Simulation summary

A-lanthana, zirconium-aluminum pair (Zr$_\text{La}$–Al$_\text{La}$), charge 0, spin 1/2, about Cs symmetry, nucleus: La with 7 O at 2.39 to 2.74 Å, 3.54 Å from the atom with the most spin, mean of 2 alike by HSE06 (remark: hardly checked against measurements for such a metal; this charge is never the stable one; the isotropic part lacks core polarization) → smallest-magnitude principal value of the HFC tensor A(¹³⁹La) -3.38 MHz, intermediate-magnitude principal value of the ¹³⁹La hyperfine tensor -4.19 MHz, principal ¹³⁹La hyperfine coupling of largest magnitude 7.21 MHz